First-principles data

- PuPt2Si2 (space group P4/nmm, #129), Ga atom occupying a Si lattice site (4-fold site), 12.5% Ga: r²SCAN (remark: not the ground state) density of states within about 0.4 eV of the Fermi level 0.879 states/eV per atom, spin polarisation near the Fermi level 44.50 %, net spin moment of the cell 21.04 μB, largest spin moment on one atom 5.027 μB
- Mg3Y3IrZn2 (space group P31m, #157): HSE06 density of states within about 0.4 eV of the Fermi level 0.778 states/eV per atom